rhombohedral Pt1 Ru3 (space group #166) (uniaxial [1-100] strain of -4.5%) was studied in GGA-PBEsol, where its volume equals 13.5 Å³/atom. trigonal I1 P1 Sb2 (space group #156) (at 3 gigapascals) was studied in PBE+D3(BJ), where its density of states within about 0.4 eV of the Fermi level equals 0.403 states/eV per atom. hexagonal Ba1 Ir6 Si4 Zr1 (space group #191) was studied in GGA-PBEsol, where its density of states within about 0.4 eV of the Fermi level equals 0.370 states/eV per atom. Within RPBE, orthorhombic Hf1 Si4 Ta1 (space group #22) is found to have a formation energy of -0.45 eV/atom.